Calculations on an O atom (bonded to 1 In, 1 Ga and 1 Zn; 3.87 Å from the defect) at interstitial H (charge -1; as H on metal; nearest metals In at 1.7 Å, Ga at 2.9 Å, In at 2.9 Å, Ga at 3.4 Å and Ga at 3.5 Å) in amorphous InGaZnO₄ with a low mass density of 5.53 g cm⁻³ with LAK on r2SCAN geometries (remark: such values missed their lab check; a learned potential made the glass; usually not the lowest form at this charge; includes a lasting rearrangement of the glass) yield a ¹⁷O quadrupolar coupling constant C_Q of 3.76 MHz.